- molybdenum (110) surface, bare before adsorption, with 4.8 × 10¹⁴ N atoms/cm² adsorbed, periodic surface cell, 0.84 nm² in area: r2SCAN+rVV10 (remark: from a provisional projection) average N–Mo ICOHP of added N bonded to 3 Mo -5.63 eV, average covalent bond order ICOBI between N and Mo for newly added N bonded to 3 Mo 0.84